Computed values

Formula & Space group & Case & Functional & Computed E$_{g}$ [eV] \\
\hline
Ba2PSbTe6 & Fm-3m & - & revPBE+D3(BJ) & 0.00 \\
Hf$_{2}$GeSiO$_{8}$ & I$\bar{4}$m2, tetragonal & +1.5% [110]/[001] shear strain & HSE06@PBE & 6.80 \\
cubic PbTiO$_{3}$ & - & - & HSEsol & 2.68 \\
InYAl$_{2}$N$_{4}$ & P3m1, trigonal & - & DFT-PBEsol & 1.35 \\
MgSnGe2O4 & I4mm & at 0.5 GPa & rev-vdW-DF2 & 0.91 \\
β-Ge$_{3}$N$_{4}$ & - & (0001) in-plane biaxial strain of -1% & PBE0@PBE & 4.23 \\
In$_{3}$Al$_{3}$N$_{5}$P & P3m1, trigonal & (0001) in-plane biaxial strain of +2.4% & DFT (LDA) & 0.00 \\
MnSnNAs & P3m1 & on the lattice of MnSnNSb & RPBE & 0.00 \\